DFT results

Crystal & Case & Theory & Remark & Result \\
\hline
cyclo[C(CH₃)CH₂CH₂CHCHCH]* + * → cyclo[C(CH₃)CH₂CHCHCHCH]* + H* over Mo(110) & - & harmonic transition-state theory on rev-vdW-DF2 & this method missed its lab check on barriers & log10 k_fwd (s⁻¹) at 200 °C 11.4; log10 k_fwd (s⁻¹) at 300 °C 11.8; log10 k_fwd (s⁻¹) at 400 °C 12.1; 300 °C reverse rate constant per site at unit coverages, log10(k/s⁻¹) 5.2; log10 of the probability of reaction per surface impingement from the gas at 300 °C 0.0 \\
reaction Mo((CH3)3CN)2(N(CH3)2)2* → Mo((CH3)3CN)2(N(CH3)2)* + N(CH3)2* on Si-terminated tetragonal MoSi2(112) precovered with 15.7 Si per nm² & supercell area of 1.65 nm² & harmonic transition-state theory on r2SCAN+rVV10//rev-vdW-DF2 & the same calculation in rev-vdW-DF2 missed its lab check on clean surfaces' barriers; the surface itself rearranges; the layer rearranges into a lower form than its reference; the search may have missed a lower arrangement of the layer; the layer is metastable; may be too fast, as any rise to the separated fragments isn't counted & log10 k_fwd (s⁻¹) at 200 °C 7.4; log10 k_fwd (s⁻¹) at 300 °C 8.3; log10 k_fwd (s⁻¹) at 400 °C 8.9; log10 of the probability of reaction per surface impingement from the gas at 300 °C 0.0 \\